First-principles data

According to RPBE//r2SCAN+rVV10, the reaction Al* + 3 F* + Ga(NMe2)3(g) → Al vacancy + AlF2(NMe2)(g) + GaF(NMe2)2(g) at a top Al atom (originally bonded to 5 F) on α-phase AlF₃(11-20) (1.39 nm² cell) (remark: r2SCAN+rVV10 missed its lab check on which materials etch) has an overall ΔE per removed atom of 2.24 eV. According to RPBE//r2SCAN+rVV10, the etch reaction ZrF4(s) + 2 Hdmae(g) → ZrF2(dmae)2(g) + 2 HF(g) (dmae = 2-dimethylaminoethoxide) of bulk crystalline ZrF₄ in C2/c (remark: only r2SCAN+rVV10 has a lab check's verdict) has an overall ΔE per removed atom of 1.13 eV. At the RPBE//r2SCAN+rVV10 level, the reaction Hf* + 4 CH3COOH(g) → Hf vacancy holding 4 H + Hf(CH3COO)4(g) at a top Hf atom (originally bonded to 6 O) on HfO₂(-111) (monoclinic phase, bare surface) (1.31 nm² cell) (remark: r2SCAN+rVV10 missed its lab check on which materials etch; the last uptake includes an O atom's return to its site) shows an overall ΔE per removed atom of -1.33 eV. According to HSE06-D3(BJ)//r2SCAN+rVV10, the reaction In* + 3 HCl(g) + 2 PEt3(g) → In vacancy holding 3 H + InCl3(PEt3)2(g) at a top In atom (originally bonded to 5 O) on (111)-oriented bixbyite In₂O₃ with a clean surface (1.78 nm² cell) (remark: not checked against measurements) has an overall ΔE per removed atom of -4.25 eV. At the RPBE//r2SCAN+rVV10 level, the etch reaction YF3(s) + TMEDA(g) → YF3(TMEDA)(g) (TMEDA = tetramethylethylenediamine) of bulk YF3 in Pnma (remark: only r2SCAN+rVV10 has a lab check's verdict) shows an overall ΔE per removed atom of 1.11 eV. According to r2SCAN+rVV10, the reaction In* + 3 F* + 3 H(Me2amd)(g) → In vacancy + In(Me2amd)3(g) + 3 HF(g) (Me2amd = N,N'-dimethylacetamidinate) at a top In atom (originally bonded to 6 F) on InF3(01-12) (1.17 nm² cell) (remark: this method missed its lab check on which materials etch) has an overall ΔE per removed atom of 4.47 eV. According to HSE06-D3(BJ)//r2SCAN+rVV10, the reaction Hf* + 4 Cl* + 3 CH3OH(g) → Hf vacancy + HfCl(OCH3)3(g) + 3 HCl(g) at a top Hf atom (originally bonded to 4 O and 3 Cl) on Cl-covered monoclinic HfO₂(-111), 9.2 Cl atoms/nm² (1.31 nm² cell) (remark: r2SCAN+rVV10 missed its lab check on which materials etch; includes the strain of a crowded layer; may include a rearrangement of the surface) has an overall ΔE per removed atom of 2.56 eV. At the r2SCAN+rVV10 level, the reaction Sn* + 4 F* + 2 SiCl4(g) → Sn vacancy + SnF2Cl2(g) + 2 SiFCl3(g) at a top Sn atom (originally bonded to 6 F) on SnF₄(001) slab (1.65 nm² cell) (remark: this method missed its lab check on which materials etch) shows an overall ΔE per removed atom of 2.68 eV. At the rev-vdW-DF2//r2SCAN+rVV10 level, the etch reaction HfF4(s) + 3 H(Me2amd)(g) → HfF(Me2amd)3(g) + 3 HF(g) (Me2amd = N,N'-dimethylacetamidinate) of bulk crystalline HfF₄ in C2/c (remark: only r2SCAN+rVV10 has a lab check's verdict) shows an overall ΔE per removed atom of 3.29 eV. According to ωB97M-V//r2SCAN+rVV10, the etch reaction NiCl2(s) + CH3COOH(g) → NiCl(CH3COO)(g) + HCl(g) of bulk crystalline NiCl₂ in R-3m (remark: only r2SCAN+rVV10 has a lab check's verdict) has an overall ΔE per removed atom of 2.73 eV. According to ωB97M-V//r2SCAN+rVV10, the reaction Al* + 3 F* + SiCl4(g) → Al vacancy + AlF2Cl(g) + SiFCl3(g) at a top Al atom (originally bonded to 4 F and 2 O) on amorphous AlOF model (in a rebuilt form of the surface, 1.39 nm² cell) (remark: r2SCAN+rVV10 missed its lab check on which materials etch; one site of one small amorphous model) has an overall ΔE per removed atom of 5.09 eV. At the r2SCAN+rVV10 level, the etch reaction 1/2 Ga2O3(s) + 3 HCl(g) + TMEDA(g) → GaCl3(TMEDA)(g) + 1.5 H2O(g) (TMEDA = tetramethylethylenediamine) of bulk crystalline Ga₂O₃ in C2/m shows an overall ΔE per removed atom of -1.64 eV. According to RPBE//r2SCAN+rVV10, the reaction Hf* + 4 F* + 2 Zn(C2H5)2(g) → Hf vacancy + HfF2(C2H5)2(g) + 2 ZnF(C2H5)(g) at a top Hf atom (originally bonded to 6 F) on amorphous HfF₄ model (1.39 nm² cell) (remark: r2SCAN+rVV10 missed its lab check on which materials etch; one site of one small amorphous model) has an overall ΔE per removed atom of 2.97 eV. According to RPBE//r2SCAN+rVV10, the etch reaction ZnCl2(s) + THF(g) → ZnCl2(THF)(g) of bulk crystalline ZnCl₂ in Pna21 (remark: only r2SCAN+rVV10 has a lab check's verdict) has an overall ΔE per removed atom of 0.08 eV. According to rev-vdW-DF2//r2SCAN+rVV10, the etch reaction MgF2(s) + Hacac(g) → MgF(acac)(g) + HF(g) of bulk MgF2 in P42/mnm (remark: only r2SCAN+rVV10 has a lab check's verdict) has an overall ΔE per removed atom of 3.07 eV. At the rev-vdW-DF2//r2SCAN+rVV10 level, the reaction Al* + 3 F* + 2 HNMe2(g) → Al vacancy + AlF(NMe2)2(g) + 2 HF(g) at a top Al atom (originally bonded to 3 O and 3 F) on fluorinated (0001)-oriented alpha-phase Al₂O₃, fluorine areal density 15.3×10¹⁴ cm⁻² (1.37 nm² cell) (remark: r2SCAN+rVV10 missed its lab check on which materials etch) shows an overall ΔE per removed atom of 5.92 eV. At the HSE06-D3(BJ)//r2SCAN+rVV10 level, the reaction Mg* + 2 Cl* + DME(g) → Mg vacancy + MgCl2(DME)(g) (DME = 1,2-dimethoxyethane) at a top Mg atom (originally bonded to 5 Cl) on MgCl2(10-14) (1.56 nm² cell) (remark: not checked against measurements) shows an overall ΔE per removed atom of 1.67 eV. At the HSE06-D3(BJ)//r2SCAN+rVV10 level, the etch reaction LiF(s) + CH3OH(g) → Li(OCH3)(g) + HF(g) of bulk LiF in Fm-3m (remark: only r2SCAN+rVV10 has a lab check's verdict) shows an overall ΔE per removed atom of 3.82 eV. At the r2SCAN+rVV10 level, the reaction Zn* + 2 F* + 2 SiI4(g) → Zn vacancy + ZnI2(g) + 2 SiFI3(g) at a top Zn atom (originally bonded to 4 F and 1 O) on fluorinated wurtzite ZnO(10-10), with 11.9 F per nm² (1.34 nm² cell) (remark: this method missed its lab check on which materials etch; the surface is metastable, as it has a lower form) shows an overall ΔE per removed atom of -0.22 eV. At the rev-vdW-DF2//r2SCAN+rVV10 level, the reaction Sc* + 3 F* + 2 Hacac(g) → Sc vacancy + ScF(acac)2(g) + 2 HF(g) at a top Sc atom (originally bonded to 6 F) on sixfold-coordinated site on ScF₃(100) (1.62 nm² cell) (remark: r2SCAN+rVV10 missed its lab check on which materials etch; includes a rearrangement of the surface; the vacancy's form may be peculiar to r2SCAN+rVV10) shows an overall ΔE per removed atom of 3.35 eV. At the rev-vdW-DF2//r2SCAN+rVV10 level, the reaction Cu* + 2 HCOOH(g) → Cu(HCOO)2(g) + H2(g) at the added Cu atom (originally bonded to 3 Cu) on (111) surface of copper with one adatom (1.37 nm² cell) (remark: not checked against measurements) shows an overall ΔE per removed atom of 0.95 eV. According to RPBE//r2SCAN+rVV10, the reaction Ti* + 4 F* + Al(CH3)3(g) → Ti vacancy + TiF3(CH3)(g) + AlF(CH3)2(g) at a top Ti atom (originally bonded to 4 O and 2 F) on fluorinated anatase TiO₂(101) with an F coverage of 10.3 nm⁻² (1.16 nm² cell) (remark: r2SCAN+rVV10 missed its lab check on which materials etch) has an overall ΔE per removed atom of 1.17 eV. According to rev-vdW-DF2//r2SCAN+rVV10, the etch reaction LaF3(s) + 3 HNMe2(g) → La(NMe2)3(g) + 3 HF(g) of bulk crystalline LaF₃ in P-3c1 (remark: only r2SCAN+rVV10 has a lab check's verdict) has an overall ΔE per removed atom of 8.38 eV. According to ωB97M-V//r2SCAN+rVV10, the etch reaction CoCl2(s) + CH3CN(g) → CoCl2(CH3CN)(g) of bulk CoCl2 in R-3m (remark: only r2SCAN+rVV10 has a lab check's verdict) has an overall ΔE per removed atom of 1.54 eV.